We ran HSE06 on tetragonal La₂Pt₄Si₃Ta in P4̄m2, no. 115 and found that its heat of formation is -1.13 eV/atom. When In6AlAs5Sb2 in R3m is calculated with PBEsol, the heat of formation is -0.15 eV/atom.